{"formula": "AgCl(100)", "case": "top Ag atom (originally bonded to 4 Cl) carrying 1 THF, 1.81 nm² cell", "xc": "r²SCAN+rVV10", "remark": "the whole slab distorted, so it may not be the real surface", "QTAIM charge of the Ag atom [e]": 0.63, "total ligand charge from Bader analysis [e]": 0.03, "outward relaxation of the Ag atom [Å]": 0.09, "shortest bond length between the Ag atom and the surface [Å]": 2.64, "number of remaining Ag–surface bonds": 4}